Formula	Symmetry	System	Method	Remark	Surface energy [J/m²]
intermetallic CaHf₂Ir₂(100) slab	I4/mmm, #139	8.8 Å slab	optB86b-vdW	doubtful: it includes the strain energy of another functional's geometry	1.77